compound; space group; system; expt.; method; computed band gap Eg [eV]
cubic Hf3N4; -; (110) biaxial strain, ε = -1.5%; unstrained Hf3N4 (cubic (c-Hf3N4), I-43d): band gap = 1.8 eV; GW (G₀W₀@PBEsol); 1.63
Mg2AsN3; Cmc21; -; -; DD-r2SCANH; 4.93